| Compound | Symmetry | Case | Functional | Remark | Result | measured |
|---|---|---|---|---|---|---|
| (011)-oriented distorted rutile molybdenum(IV) oxide surface | - | - | r2SCAN | - | work function φ 5.3 eV | MoO2 (P21/c): work function 5.9 eV (photoemission spectroscopy) |
| Ca5Zn6 | Cmmm | - | r2SCAN | - | average energy of a set of vacancies 1.09 eV | - |
| α-molybdic anhydride | Pnma | - | r2SCAN+rVV10 | - | magnetic moment 0.0 μB/atom | - |
| Sc5Si4 | P4_12_12 | - | r2SCAN | - | computed band gap Eg 0.0 eV | - |
| Tl2TeS4 | C2/m | - | r2SCAN+rVV10 | - | closest approach in energy of the next band to the lowest conduction band in the vicinity of the CBM 0.33 eV; minimum directional electron effective mass 0.27 m0; heaviest principal electron mass 0.96 m0; absolute CBM offset between spin channels 0.00 eV; CB to CB+1 separation ΔE at the CBM k-point 0.58 eV; minimum VB1–VB2 splitting over states near the VBM 0.70 eV | - |
| Fe2Ni5Ga | Fmmm | - | r2SCAN | - | magnetic moment 1.0 μB/atom | - |
| CaSn2F6 | P-1 | - | HSE06 | - | computed minimum direct band gap 4.37 eV | - |
| Ag8Hg3Ge4OsTe8S8 | P1 | - | r2SCANh | - | ΔEf -0.1 eV/atom | - |
| alpha-Si3N4 | P31c | Al on Si's site | the study of a defect (r2SCAN, along one configuration coordinate) | - | FWHM of the defect emission band at 300 K 0.64 eV; Huang–Rhys parameter S of the defect center 8.4 | - |
| GdCuBr | P-3m1 | - | r2SCAN+rVV10 | - | ΔEf -1.1 eV/atom | - |
| HfFe6Ga6 | Immm | - | r2SCAN | - | mass per unit volume 8.60 g/cm3; energy above the convex hull of competing phases -34 meV atom⁻¹; cohesive energy (E_coh) 4.20 eV/atom; N(EF) 0.37 per eV per atom | - |
| CsCuZrSe3 | Cmcm | - | HSE06 | - | computed minimum direct band gap 1.02 eV; computed band gap in the presence of spin-orbit coupling 0.96 eV | - |
| Tl4Nb4O13 | F-43m | (111) surface | r2SCAN+rVV10 | - | surface energy per unit area 0.9 J m-2 | - |
| (001)-oriented DyCuOSe surface | P4/nmm | - | r2SCAN | may be polar | surface energy per unit area 1.7 J m-2 | - |
| Y2Ni2Ga | Immm | - | r2SCAN | - | G-modulus 37 GPa; Young modulus 98 GPa | - |
| (110)-oriented ZnInGeAs3 surface | I-42d | - | r2SCAN | - | E_vac − E_VBM 5.1 eV | - |